Calculated properties

Calculations on ScZr5Ru4 [P4/mmm, No. 123] with r²SCAN yield a ⟨V_Bader⟩(Sc) of 15.6 Å³, a ⟨V_Bader⟩(Zr) of 16.4 Å³ and a ⟨V_Bader⟩(Ru) of 22.3 Å³.